Calculated properties

According to r2SCAN+D3(BJ), In₂GaAsSb₂(100) (I4̄m2) (11.0 Å thin film) (remark: doubtful: it includes the strain energy of another functional's geometry) has a surface formation energy of 0.62 J/m2.
At the PBEsol level, Ba₃Zn₂Sn₃Pb (Cm) shows a formation energy per atom of -0.55 eV atom⁻¹.
According to r2SCAN+SOC, the (110) surface of MgIrZn (I4mm) (13.3 Å film) (remark: doubtful: it includes the strain energy of another functional's geometry) has a surface formation energy of 1.57 J/m2.
According to rVV10, YCuMnTe3 (Cmcm) has a B0 of 26 GPa.
According to PBEsol, Zr4AuGe (P4/mcc) has a calculated electronic band gap of 0.00 eV.
According to PBEsol, Ta₂Ru₃ (I4/mmm) has a formation energy per atom of -0.20 eV atom⁻¹.
At the rev-vdW-DF2 level, a neutral Al-on-As antisite in Ti6AlAs2 (P31m) (27-atom cell) shows a density of states within about 0.4 eV of the Fermi energy of 0.826 states/eV per atom.
At the HLE16 level, SrMg₅P₄(112̄0) (P3̄m1) (6.3 Å thin film) shows an E_vac − E_CBM of 3.45 eV.